DFT results

## N2H4* on Rh(211)
r2SCAN+rVV10//rev-vdW-DF2 results
remark: the same calculation in rev-vdW-DF2 missed its lab check on binding energies; the slab's lower magnetic state isn't used
adsorption Gibbs free energy ΔG_ads(T, p) at T = 200 °C and p = 10 Pa, harmonic approximation: -0.70 eV
adsorption Gibbs free energy ΔG_ads(T, p) at T = 300 °C and p = 10 Pa, harmonic approximation: -0.45 eV
adsorption Gibbs free energy ΔG_ads(T, p) at T = 400 °C and p = 10 Pa, harmonic approximation: -0.20 eV

## SiHBr3/t-WSi2(112) (Si-terminated)
rev-vdW-DF2 results
remark: this method missed its lab check on binding energies
adsorption Gibbs free energy ΔG_ads(T, p) at T = 200 °C and p = 10 Pa, harmonic approximation: 0.78 eV
adsorption Gibbs free energy ΔG_ads(T, p) at T = 300 °C and p = 10 Pa, harmonic approximation: 1.04 eV
adsorption Gibbs free energy ΔG_ads(T, p) at T = 400 °C and p = 10 Pa, harmonic approximation: 1.29 eV

## AlH2(iPr-amd) adsorbed on Al/Co-terminated CoAl(110), iPr-amd: N,N'-diisopropylacetamidinate
rev-vdW-DF2 results
remark: this method missed its lab check on binding energies
adsorption Gibbs free energy ΔG_ads(T, p) at T = 200 °C and p = 10 Pa, harmonic approximation: -2.50 eV
adsorption Gibbs free energy ΔG_ads(T, p) at T = 300 °C and p = 10 Pa, harmonic approximation: -2.21 eV
adsorption Gibbs free energy ΔG_ads(T, p) at T = 400 °C and p = 10 Pa, harmonic approximation: -1.92 eV

## O2 adsorbed on Si-terminated Mo5Si3(110)
rev-vdW-DF2 results
remark: this method missed its lab check on binding energies; some starts fell apart, so it may be short-lived
adsorption Gibbs free energy ΔG_ads(T, p) at T = 200 °C and p = 10 Pa, harmonic approximation: -1.58 eV
adsorption Gibbs free energy ΔG_ads(T, p) at T = 300 °C and p = 10 Pa, harmonic approximation: -1.33 eV
adsorption Gibbs free energy ΔG_ads(T, p) at T = 400 °C and p = 10 Pa, harmonic approximation: -1.09 eV

## SiH2Cl2–NiSi(010) adsorption system (nickel/silicon surface termination, Miller indices in the b < a < c setting)
optB88-vdW//rev-vdW-DF2 results
remark: the same calculation in rev-vdW-DF2 missed its lab check on binding energies
adsorption Gibbs free energy ΔG_ads(T, p) at T = 200 °C and p = 10 Pa, harmonic approximation: 0.38 eV
adsorption Gibbs free energy ΔG_ads(T, p) at T = 300 °C and p = 10 Pa, harmonic approximation: 0.64 eV
adsorption Gibbs free energy ΔG_ads(T, p) at T = 400 °C and p = 10 Pa, harmonic approximation: 0.89 eV

## AlH2I adspecies on the Al termination of Al3Ta(110)
optB88-vdW//rev-vdW-DF2 results
remark: the same calculation in rev-vdW-DF2 missed its lab check on binding energies
adsorption Gibbs free energy ΔG_ads(T, p) at T = 200 °C and p = 10 Pa, harmonic approximation: -0.86 eV
adsorption Gibbs free energy ΔG_ads(T, p) at T = 300 °C and p = 10 Pa, harmonic approximation: -0.58 eV
adsorption Gibbs free energy ΔG_ads(T, p) at T = 400 °C and p = 10 Pa, harmonic approximation: -0.31 eV

## CH3NCH2 adsorbed on Al/Sc-terminated Al3Sc(111)
rev-vdW-DF2 results
remark: this method missed its lab check on binding energies
adsorption Gibbs free energy ΔG_ads(T, p) at T = 200 °C and p = 10 Pa, harmonic approximation: -0.70 eV
adsorption Gibbs free energy ΔG_ads(T, p) at T = 300 °C and p = 10 Pa, harmonic approximation: -0.43 eV
adsorption Gibbs free energy ΔG_ads(T, p) at T = 400 °C and p = 10 Pa, harmonic approximation: -0.16 eV

## C6H6 adspecies on the Al termination of Al3Ti(110)
optB88-vdW//rev-vdW-DF2 results
remark: the same calculation in rev-vdW-DF2 missed its lab check on binding energies
adsorption Gibbs free energy ΔG_ads(T, p) at T = 200 °C and p = 10 Pa, harmonic approximation: 0.52 eV
adsorption Gibbs free energy ΔG_ads(T, p) at T = 300 °C and p = 10 Pa, harmonic approximation: 0.73 eV
adsorption Gibbs free energy ΔG_ads(T, p) at T = 400 °C and p = 10 Pa, harmonic approximation: 0.95 eV

## NHNH* on Ni(111)
RPBE//rev-vdW-DF2 results
remark: the same calculation in rev-vdW-DF2 missed its lab check on binding energies
adsorption Gibbs free energy ΔG_ads(T, p) at T = 200 °C and p = 10 Pa, harmonic approximation: 0.34 eV
adsorption Gibbs free energy ΔG_ads(T, p) at T = 300 °C and p = 10 Pa, harmonic approximation: 0.60 eV
adsorption Gibbs free energy ΔG_ads(T, p) at T = 400 °C and p = 10 Pa, harmonic approximation: 0.86 eV

## Si-terminated hexagonal MoSi2(10-11) with adsorbed SiCl3I
rev-vdW-DF2 results
remark: this method missed its lab check on binding energies
adsorption Gibbs free energy ΔG_ads(T, p) at T = 200 °C and p = 10 Pa, harmonic approximation: 0.74 eV
adsorption Gibbs free energy ΔG_ads(T, p) at T = 300 °C and p = 10 Pa, harmonic approximation: 1.00 eV
adsorption Gibbs free energy ΔG_ads(T, p) at T = 400 °C and p = 10 Pa, harmonic approximation: 1.25 eV

## CH3CH(CH3)CH3* on Ru(10-15)
optB88-vdW//rev-vdW-DF2 results
remark: the same calculation in rev-vdW-DF2 missed its lab check on binding energies
adsorption Gibbs free energy ΔG_ads(T, p) at T = 200 °C and p = 10 Pa, harmonic approximation: 0.39 eV
adsorption Gibbs free energy ΔG_ads(T, p) at T = 300 °C and p = 10 Pa, harmonic approximation: 0.63 eV
adsorption Gibbs free energy ΔG_ads(T, p) at T = 400 °C and p = 10 Pa, harmonic approximation: 0.86 eV

## HBr adsorbed on W(110)
r2SCAN+rVV10//rev-vdW-DF2 results
remark: the same calculation in rev-vdW-DF2 missed its lab check on binding energies
adsorption Gibbs free energy ΔG_ads(T, p) at T = 200 °C and p = 10 Pa, harmonic approximation: 0.50 eV
adsorption Gibbs free energy ΔG_ads(T, p) at T = 300 °C and p = 10 Pa, harmonic approximation: 0.70 eV
adsorption Gibbs free energy ΔG_ads(T, p) at T = 400 °C and p = 10 Pa, harmonic approximation: 0.91 eV

## Co(iPr-dad)2 adsorbed on Co/Si-terminated CoSi(100), iPr-dad: 1,4-diisopropyl-1,4-diazabutadiene
r2SCAN+rVV10//rev-vdW-DF2 results
remark: the same calculation in rev-vdW-DF2 missed its lab check on binding energies; the energy of spin polarization is rev-vdW-DF2's; an adsorbed state has a lower form, perhaps behind a barrier; the slab's lower magnetic state isn't used
adsorption Gibbs free energy ΔG_ads(T, p) at T = 200 °C and p = 10 Pa, harmonic approximation: -0.29 eV
adsorption Gibbs free energy ΔG_ads(T, p) at T = 300 °C and p = 10 Pa, harmonic approximation: 0.09 eV
adsorption Gibbs free energy ΔG_ads(T, p) at T = 400 °C and p = 10 Pa, harmonic approximation: 0.47 eV

## SiCl2I2 adsorbed on Si-terminated IrSi(011) (axes b < a < c)
r2SCAN+rVV10//rev-vdW-DF2 results
remark: the same calculation in rev-vdW-DF2 missed its lab check on binding energies
adsorption Gibbs free energy ΔG_ads(T, p) at T = 200 °C and p = 10 Pa, harmonic approximation: 0.43 eV
adsorption Gibbs free energy ΔG_ads(T, p) at T = 300 °C and p = 10 Pa, harmonic approximation: 0.69 eV
adsorption Gibbs free energy ΔG_ads(T, p) at T = 400 °C and p = 10 Pa, harmonic approximation: 0.94 eV

## CH3C(CH3)O* on Mo(110)
rev-vdW-DF2 results
remark: this method missed its lab check on binding energies
adsorption Gibbs free energy ΔG_ads(T, p) at T = 200 °C and p = 10 Pa, harmonic approximation: -0.54 eV
adsorption Gibbs free energy ΔG_ads(T, p) at T = 300 °C and p = 10 Pa, harmonic approximation: -0.26 eV
adsorption Gibbs free energy ΔG_ads(T, p) at T = 400 °C and p = 10 Pa, harmonic approximation: 0.02 eV

## Al(CH3CH(CH2)CH3)2Cl adsorbed on the Al/Ni-terminated NiAl(110) surface
rev-vdW-DF2 results
remark: this method missed its lab check on binding energies
adsorption Gibbs free energy ΔG_ads(T, p) at T = 200 °C and p = 10 Pa, harmonic approximation: -0.13 eV
adsorption Gibbs free energy ΔG_ads(T, p) at T = 300 °C and p = 10 Pa, harmonic approximation: 0.16 eV
adsorption Gibbs free energy ΔG_ads(T, p) at T = 400 °C and p = 10 Pa, harmonic approximation: 0.46 eV

## PtCl2(ads) on PtSi(011) (b < a < c setting) with outermost Si layer
r2SCAN+rVV10//rev-vdW-DF2 results
remark: the same calculation in rev-vdW-DF2 missed its lab check on binding energies
adsorption Gibbs free energy ΔG_ads(T, p) at T = 200 °C and p = 10 Pa, harmonic approximation: -3.58 eV
adsorption Gibbs free energy ΔG_ads(T, p) at T = 300 °C and p = 10 Pa, harmonic approximation: -3.33 eV
adsorption Gibbs free energy ΔG_ads(T, p) at T = 400 °C and p = 10 Pa, harmonic approximation: -3.08 eV

## CH3NH2 adsorbed on the Si-terminated TiSi(210) surface (b < c < a)
RPBE//rev-vdW-DF2 results
remark: the same calculation in rev-vdW-DF2 missed its lab check on binding energies
adsorption Gibbs free energy ΔG_ads(T, p) at T = 200 °C and p = 10 Pa, harmonic approximation: 0.46 eV
adsorption Gibbs free energy ΔG_ads(T, p) at T = 300 °C and p = 10 Pa, harmonic approximation: 0.70 eV
adsorption Gibbs free energy ΔG_ads(T, p) at T = 400 °C and p = 10 Pa, harmonic approximation: 0.94 eV

## F adatom on Cu(111)
RPBE//rev-vdW-DF2 results
remark: the same calculation in rev-vdW-DF2 missed its lab check on binding energies
adsorption Gibbs free energy ΔG_ads(T, p) at T = 200 °C and p = 10 Pa, harmonic approximation: -2.50 eV
adsorption Gibbs free energy ΔG_ads(T, p) at T = 300 °C and p = 10 Pa, harmonic approximation: -2.30 eV
adsorption Gibbs free energy ΔG_ads(T, p) at T = 400 °C and p = 10 Pa, harmonic approximation: -2.09 eV

## SiHCl3 adsorbed at the Ni-terminated (100) face of δ-Ni2Si, with axes b < a < c
optB88-vdW//rev-vdW-DF2 results
remark: the same calculation in rev-vdW-DF2 missed its lab check on binding energies; some starts fell apart, so it may be short-lived
adsorption Gibbs free energy ΔG_ads(T, p) at T = 200 °C and p = 10 Pa, harmonic approximation: -0.28 eV
adsorption Gibbs free energy ΔG_ads(T, p) at T = 300 °C and p = 10 Pa, harmonic approximation: -0.03 eV
adsorption Gibbs free energy ΔG_ads(T, p) at T = 400 °C and p = 10 Pa, harmonic approximation: 0.22 eV

## Si2H6(ads) on the mixed Sc–Si termination of ScSi(010) (unit cell edges c < a < b)
RPBE//rev-vdW-DF2 results
remark: the same calculation in rev-vdW-DF2 missed its lab check on binding energies
adsorption Gibbs free energy ΔG_ads(T, p) at T = 200 °C and p = 10 Pa, harmonic approximation: 0.28 eV
adsorption Gibbs free energy ΔG_ads(T, p) at T = 300 °C and p = 10 Pa, harmonic approximation: 0.55 eV
adsorption Gibbs free energy ΔG_ads(T, p) at T = 400 °C and p = 10 Pa, harmonic approximation: 0.82 eV

## Al(CH3)ClI on the Al-terminated (001) surface of θ-phase CuAl2
RPBE//rev-vdW-DF2 results
remark: the same calculation in rev-vdW-DF2 missed its lab check on binding energies
adsorption Gibbs free energy ΔG_ads(T, p) at T = 200 °C and p = 10 Pa, harmonic approximation: 0.32 eV
adsorption Gibbs free energy ΔG_ads(T, p) at T = 300 °C and p = 10 Pa, harmonic approximation: 0.59 eV
adsorption Gibbs free energy ΔG_ads(T, p) at T = 400 °C and p = 10 Pa, harmonic approximation: 0.86 eV

## Ir(111) surface with adsorbed Ir(acac)3, acac: acetylacetonate
optB88-vdW//rev-vdW-DF2 results
remark: the same calculation in rev-vdW-DF2 missed its lab check on binding energies
adsorption Gibbs free energy ΔG_ads(T, p) at T = 200 °C and p = 10 Pa, harmonic approximation: -0.44 eV
adsorption Gibbs free energy ΔG_ads(T, p) at T = 300 °C and p = 10 Pa, harmonic approximation: -0.06 eV
adsorption Gibbs free energy ΔG_ads(T, p) at T = 400 °C and p = 10 Pa, harmonic approximation: 0.33 eV

## SiBr3N(CH3)2 on the Si-terminated (111) surface of C54-phase TiSi2
optB88-vdW//rev-vdW-DF2 results
remark: the same calculation in rev-vdW-DF2 missed its lab check on binding energies
adsorption Gibbs free energy ΔG_ads(T, p) at T = 200 °C and p = 10 Pa, harmonic approximation: 0.58 eV
adsorption Gibbs free energy ΔG_ads(T, p) at T = 300 °C and p = 10 Pa, harmonic approximation: 0.86 eV
adsorption Gibbs free energy ΔG_ads(T, p) at T = 400 °C and p = 10 Pa, harmonic approximation: 1.15 eV